DFT results

| compound | space group | case | theory | mean radial displacement of the defect's first coordination shell (positive outward) [Å] | largest displacement magnitude among host-lattice atoms [Å] |
|---|---|---|---|---|---|
| Cd2SSe | I212121 | neutral Se vacancy (site 2 of 2), 32-atom cell | r2SCAN meta-GGA | -0.280 | 0.856 |